TaHfCAs (P6_3mc, No. 186) / DFT (r2SCAN) / elastic stiffness C11: 350 GPa / elastic stiffness C12: 111 GPa / elastic stiffness C13: 142 GPa / elastic stiffness C33: 386 GPa / elastic stiffness C44: 180 GPa
MgHo2Ge2 (P4/mbm, No. 127) / DFT (r2SCAN) / elastic stiffness C11: 141 GPa / elastic stiffness C12: 45.1 GPa / elastic stiffness C13: 52.4 GPa / elastic stiffness C33: 149 GPa / elastic stiffness C44: 81.8 GPa / elastic stiffness C66: 72.6 GPa
YKP2S6 (P-1, No. 2) / DFT (r2SCAN) / elastic stiffness C45: -0.6 GPa / elastic stiffness C46: -0.6 GPa / elastic stiffness C56: -3.6 GPa
Ti6C2O3N (C2/m) / DFT (r2SCAN) / elastic stiffness C11: 437 GPa / elastic stiffness C12: 142 GPa / elastic stiffness C13: 152 GPa / elastic stiffness C22: 439 GPa / elastic stiffness C23: 153 GPa / elastic stiffness C33: 416 GPa
Na2Cu2(P2O7)F2 (C2/c) / DFT (r2SCAN) / elastic stiffness C11: 115 GPa / elastic stiffness C12: 29.8 GPa / elastic stiffness C13: 32.9 GPa / elastic stiffness C22: 77.7 GPa / elastic stiffness C23: 54.0 GPa / elastic stiffness C33: 106 GPa
Ga4Ca5 (C2/m, No. 12) / DFT (r2SCAN) / elastic stiffness C11: 51.6 GPa / elastic stiffness C12: 29.1 GPa / elastic stiffness C13: 23.4 GPa / elastic stiffness C22: 68.3 GPa / elastic stiffness C23: 22.9 GPa / elastic stiffness C33: 65.8 GPa
Cr2Te4O11 (P2_1/c, No. 14) / r²SCAN+U / elastic stiffness C46: 1.4 GPa
Al4MnZnSe8 (C2, No. 5) / DFT (r2SCAN) / elastic stiffness C46: 0.0 GPa
SrCuF6 (P-1) / DFT (r2SCAN) / elastic stiffness C11: 108 GPa / elastic stiffness C12: 42.5 GPa / elastic stiffness C13: 29.0 GPa / elastic stiffness C22: 66.2 GPa / elastic stiffness C23: 50.9 GPa / elastic stiffness C33: 85.9 GPa
Al6ZrSc5 (Immm, No. 71) / DFT (r2SCAN) / elastic stiffness C11: 177 GPa / elastic stiffness C12: 83.4 GPa / elastic stiffness C13: -2.9 GPa / elastic stiffness C22: 96.5 GPa / elastic stiffness C23: 77.9 GPa / elastic stiffness C33: 184 GPa
La2NiRh (Amm2) / DFT (r2SCAN) / elastic stiffness C44: 16.6 GPa / elastic stiffness C55: 31.6 GPa / elastic stiffness C66: 12.7 GPa
Sn3PdY4 (Pmm2, No. 25) / DFT (r2SCAN) / elastic stiffness C11: 107 GPa / elastic stiffness C12: 66.7 GPa / elastic stiffness C13: 44.3 GPa / elastic stiffness C22: 106 GPa / elastic stiffness C23: 39.5 GPa / elastic stiffness C33: 138 GPa
Ga2Lu (Imma, No. 74) / DFT (r2SCAN) / elastic stiffness C44: 68.8 GPa / elastic stiffness C55: 56.8 GPa / elastic stiffness C66: 76.2 GPa
AuPt3Ba2Si4 (P-4m2, No. 115) / DFT (r2SCAN) / elastic stiffness C11: 169 GPa / elastic stiffness C12: 68.3 GPa / elastic stiffness C13: 74.4 GPa / elastic stiffness C33: 115 GPa / elastic stiffness C44: 60.5 GPa / elastic stiffness C66: 24.9 GPa
petříčekite (CuSe2) / DFT (r2SCAN) / elastic stiffness C11: 133 GPa / elastic stiffness C12: 65.0 GPa / elastic stiffness C13: 47.6 GPa / elastic stiffness C22: 94.7 GPa / elastic stiffness C23: 53.8 GPa / elastic stiffness C33: 101 GPa
Y6C2NS3 (C2/m, No. 12) / DFT (r2SCAN) / elastic stiffness C11: 244 GPa / elastic stiffness C12: 49.5 GPa / elastic stiffness C13: 53.3 GPa / elastic stiffness C22: 224 GPa / elastic stiffness C23: 78.1 GPa / elastic stiffness C33: 216 GPa
Sr2NiFeO6 (Fm-3m) / r²SCAN+U / elastic stiffness C11: 260 GPa / elastic stiffness C12: 89.4 GPa / elastic stiffness C44: 93.7 GPa
VBiSbO6 (C2/c, No. 15) / r²SCAN+U / elastic stiffness C46: 25.1 GPa
C30H34Co2N4O8 (P-1, No. 2) / r²SCAN+rVV10 / elastic stiffness C11: 42.4 GPa / elastic stiffness C12: 20.6 GPa / elastic stiffness C13: 13.7 GPa / elastic stiffness C22: 25.7 GPa / elastic stiffness C23: 12.4 GPa / elastic stiffness C33: 22.9 GPa
β-Th / DFT (r2SCAN) (remark: elastically unstable) / elastic stiffness C11: 34.1 GPa / elastic stiffness C12: 72.6 GPa / elastic stiffness C44: 38.1 GPa
In6PdSr (P4/mmm, No. 123) / DFT (r2SCAN) / elastic stiffness C11: 81.1 GPa / elastic stiffness C12: 30.2 GPa / elastic stiffness C13: 44.8 GPa / elastic stiffness C33: 84.0 GPa / elastic stiffness C44: 21.3 GPa / elastic stiffness C66: 20.5 GPa
CaIrO3 (Pnma) / DFT (r2SCAN) / elastic stiffness C11: 321 GPa / elastic stiffness C12: 141 GPa / elastic stiffness C13: 191 GPa / elastic stiffness C22: 318 GPa / elastic stiffness C23: 113 GPa / elastic stiffness C33: 249 GPa
AgDyGe (P-62m, No. 189) / DFT (r2SCAN) / elastic stiffness C11: 160 GPa / elastic stiffness C12: 51.8 GPa / elastic stiffness C13: 62.7 GPa / elastic stiffness C33: 163 GPa / elastic stiffness C44: 66.3 GPa
Fe3Cr2SbP6O24 (P1, No. 1) / r²SCAN+U / elastic stiffness C11: 189 GPa / elastic stiffness C12: 121 GPa / elastic stiffness C13: 94.0 GPa / elastic stiffness C22: 204 GPa / elastic stiffness C23: 104 GPa / elastic stiffness C33: 200 GPa
CaBi2O7B2 (Pnma, No. 62) / r²SCAN+rVV10 / elastic stiffness C44: 39.4 GPa / elastic stiffness C55: 38.0 GPa / elastic stiffness C66: 19.7 GPa
AlNi2Lu2 (Immm, No. 71) / DFT (r2SCAN) / elastic stiffness C11: 178 GPa / elastic stiffness C12: 74.7 GPa / elastic stiffness C13: 88.8 GPa / elastic stiffness C22: 192 GPa / elastic stiffness C23: 58.8 GPa / elastic stiffness C33: 155 GPa
Mn6Mg4RbO15 (Im-3m, No. 229) / r²SCAN+U / elastic stiffness C11: 221 GPa / elastic stiffness C12: 80.6 GPa / elastic stiffness C44: 90.5 GPa
ScNH3Br3 (P-1, No. 2) / r²SCAN+rVV10 / elastic stiffness C24: -2.6 GPa / elastic stiffness C25: -1.5 GPa / elastic stiffness C26: 4.7 GPa / elastic stiffness C34: -0.2 GPa / elastic stiffness C35: -3.8 GPa / elastic stiffness C36: 0.8 GPa
Ga4InAu3Ca2 (P-4m2, No. 115) / DFT (r2SCAN) / elastic stiffness C11: 105 GPa / elastic stiffness C12: 52.2 GPa / elastic stiffness C13: 71.3 GPa / elastic stiffness C33: 117 GPa / elastic stiffness C44: 26.9 GPa / elastic stiffness C66: 24.6 GPa
Co4PdPt5 (P4/mmm) / DFT (r2SCAN) / elastic stiffness C11: 454 GPa / elastic stiffness C12: 92.0 GPa / elastic stiffness C13: 167 GPa / elastic stiffness C33: 316 GPa / elastic stiffness C44: 109 GPa / elastic stiffness C66: 38.3 GPa
LaYIrGe2 (C2/m) / DFT (r2SCAN) / elastic stiffness C44: 53.0 GPa / elastic stiffness C55: 54.9 GPa / elastic stiffness C66: 35.9 GPa / elastic stiffness C15: -9.2 GPa / elastic stiffness C25: -5.1 GPa / elastic stiffness C35: -20.0 GPa
Sc4AsTe3 (Cmmm) / DFT (r2SCAN) / elastic stiffness C44: 29.6 GPa / elastic stiffness C55: 68.5 GPa / elastic stiffness C66: 31.1 GPa